| Crystal | Space group | Method | N(E) within ~0.4 eV of E_F [states/eV per atom] | Spin polarization around the Fermi energy [%] | Highest spin magnetic moment among all atomic sites [Bohr magnetons] |
|---|---|---|---|---|---|
| Co1 Fe4 Ni11 | P4/mmm | r2SCAN | 0.575 | -50.81 | 3.216 |